First-principles data

Formula & Space group & lab value & Functional & Result \\
\hline
ordered BeTe$_{0.5}$Se$_{0.5}$ & Pna2$_1$, no. 33 & - & r2SCAN+rVV10 & volumetric mass density 4.75 g/cm3; energy relative to competing phases 32 meV per atom; cohesive energy (E$_{coh}$) 3.92 eV/atom \\
Fe8CuGa & P4/mmm & - & DFT (r2SCAN) & volumetric mass density 8.05 g/cm3; energy relative to competing phases 60 meV per atom; cohesive energy (E$_{coh}$) 4.40 eV/atom; total density of states (TDOS) at E$_F$ 0.85 per eV per atom \\
BaCaLuHO3 & Pnma & - & DFT (r2SCAN) & volumetric mass density 6.27 g/cm3; cohesive energy (E$_{coh}$) 5.55 eV/atom \\
Fe4Co3Ru & R-3m & - & DFT (r2SCAN) & volumetric mass density 8.71 g/cm3; cohesive energy (E$_{coh}$) 5.04 eV/atom; total density of states (TDOS) at E$_F$ 0.249 per eV per atom \\
Lu$_{15}$NiScTi$_7$O$_{40}$ & P1, no. 1 & - & DFT (r2SCAN) & volumetric mass density 6.99 g/cm3; energy relative to competing phases 91 meV per atom; cohesive energy (E$_{coh}$) 6.93 eV/atom \\
Zr$_{25}$Pd$_3$Ge$_{12}$ & Ama2, no. 40 & - & DFT (r2SCAN) & volumetric mass density 7.24 g/cm3; energy relative to competing phases 39 meV per atom; cohesive energy (E$_{coh}$) 5.80 eV/atom; total density of states (TDOS) at E$_F$ 0.64 per eV per atom \\
RuTeSe & Pbca & - & DFT (r2SCAN) & volumetric mass density 8.37 g/cm3; energy relative to competing phases 17 meV per atom; cohesive energy (E$_{coh}$) 4.14 eV/atom \\
Ba18Y11IrMo6O54 & P-1 & - & DFT (r2SCAN) & volumetric mass density 6.16 g/cm3; energy relative to competing phases 24 meV per atom; cohesive energy (E$_{coh}$) 6.16 eV/atom \\
Ta$_8$Mo$_4$AsSe$_{23}$ & P1, no. 1 & - & r2SCAN+rVV10 & volumetric mass density 7.97 g/cm3; energy relative to competing phases 27 meV per atom; cohesive energy (E$_{coh}$) 5.17 eV/atom; total density of states (TDOS) at E$_F$ 0.24 per eV per atom \\
Na$_2$BiNbO$_6$ & P2$_1$/c, no. 14 & - & DFT (r2SCAN) & volumetric mass density 6.03 g/cm3; energy relative to competing phases 32 meV per atom \\
fluorite-type BaCl$_2$ & - & BaCl2 (Pnma): cohesive energy = 1282 kJ/mol (298.15 K, enthalpy of atomisation at 298 K); BaCl2 (α, Pnma): density = 3.86 g/cm³ & r2SCAN+rVV10 & volumetric mass density 3.57 g/cm3; cohesive energy (E$_{coh}$) 4.63 eV/atom \\
Nb$_4$O$_9$(O$_2$) & P1, no. 1 & - & DFT (r2SCAN) & volumetric mass density 5.16 g/cm3; energy relative to competing phases 112 meV per atom; cohesive energy (E$_{coh}$) 6.38 eV/atom \\